Computed values

crystal, space group, system, method, remark, ionization potential [eV]
Bi3SbS2TeSe3, "Cm, no. 8", "nanosheet, 2-layer stack", r2SCAN+D3(BJ), doubtful, 6.05